Sc5Al3 (I4/mmm), (100) surface, 8.7 Å film; LDA; density of states within about 0.2 eV of the Fermi level: 1.357 states/eV per atom
Ga₂Au₂Ba (No. 129); r²SCAN+SOC; density of states within about 0.4 eV of the Fermi level: 0.511 states/eV per atom